DFT results

InGa3P2Sb2 [Cmm2], Cmm2 order by SCAN0 → computed energy band gap 1.3 eV
trigonal intermetallic NiAg2In3 [P3m1, trigonal] by WC → computed energy band gap 0.0 eV